Computed values

Crystal, Space group, Theory, net magnetic moment μ [μB/atom]
ReTiGe, P6̄2m, r2SCAN, 0.00